Simulation summary

| crystal | space group | system | theory | remark | electron work function [eV] |
|---|---|---|---|---|---|
| La<sub>2</sub>AuGe | - | (110) surface slab, about 10 Å thick (on the ordered crystal's own axes), with Y for the outermost La | r2SCAN | - | 3.5 |
| Y<sub>3</sub>Si | - | (010) surface slab, about 14 Å thick, with La for the outermost Y | r2SCAN | - | 2.5 |
| Rh4Co | C2/m | (001) surface, 11.2 Å film | EV93 | doubtful | 4.3 |
| Mg<sub>2</sub>YAs<sub>2</sub> | - | (11-20) surface slab, about 11 Å thick (on the ordered crystal's own axes), with In for the outermost Mg | BLYP | - | 3.2 |
| Nb<sub>3</sub>Rh | Fm-3m, No. 225 | (110)-oriented surface, 9.0 Å film | optB88-vdW | - | 4.2 |
| HfZr<sub>2</sub>TiN<sub>2</sub> | Amm2, No. 38 | (010)-oriented surface, 11.4 Å film | r2SCAN | - | 3.3 |
| BaPdGe3 | - | (100) film, about 9 Å thick | HSE06 | - | 3.8 |
| HfTaSi | I4/mmm, No. 139 | (001)-oriented surface, 7.2 Å film | PBEsol | - | 3.4 |
| half-Heusler HfRhAs | - | (110)-oriented surface, 8.5 Å film | LDA | - | 4.3 |
| WPt3Cu2 | P4/mmm | (101) surface, 5.4 Å film | PBEsol | - | 5.3 |
| CuIrS<sub>2</sub> | - | (11-20) surface slab, about 14 Å thick (on the ordered crystal's own axes), with Ti for the outermost Ir | BLYP | - | 4.1 |
| AuAg<sub>5</sub> | P4/mmm, No. 123 | (110)-oriented surface, 4.1 Å film | r2SCAN | doubtful | 4.5 |
| Hf<sub>2</sub>NbCN<sub>2</sub> | I4mm, No. 107 | (100)-oriented surface, 9.5 Å film | HSE06 | - | 3.2 |
| BaPt2Zn4 | - | (100) film, about 8 Å thick (on the ordered crystal's own axes), with Ga for the outermost Zn | GAM | - | 3.7 |
| MoSi2-type OsAl<sub>2</sub> | - | (101)-oriented surface, 8.9 Å film | PBEsol | - | 4.4 |
| AuAgSb | F-43m, No. 216 | (110)-oriented surface, 4.5 Å film | r2SCAN+SOC | doubtful | 4.8 |
| La<sub>3</sub>ZnN | - | (11-20) surface slab, about 11 Å thick (on the ordered crystal's own axes), with Lu for the outermost La | HSE06 | - | 2.5 |
| Y2PtSi | - | (001) film, about 7 Å thick (on the ordered crystal's own axes), with Sc for the outermost Y | HSEsol+SOC | - | 3.2 |
| PdNi<sub>2</sub>P | Cmcm, No. 63 | (001)-oriented surface, 9.7 Å film | r2SCAN | - | 4.2 |
| Y<sub>5</sub>SiSe<sub>4</sub> | I4/m, No. 87 | (100)-oriented surface, 18.1 Å film | r2SCAN | - | 2.6 |
| La4GeSb | P21/m | (001) surface, 8.6 Å film | PBEsol | - | 3.5 |
| Y<sub>3</sub>Au<sub>5</sub> | P-62m, No. 189 | (10-10)-oriented surface, 18.9 Å film | PBEsol | - | 3.5 |
| CaZn<sub>2</sub>GaSi | - | (100) surface slab, about 8 Å thick (on the ordered crystal's own axes), with La for the outermost Ca | PBEsol | - | 3.7 |
| SrAu<sub>4</sub>ZnIn | I-4m2, No. 119 | (100)-oriented surface, 7.1 Å film | HISS | - | 4.3 |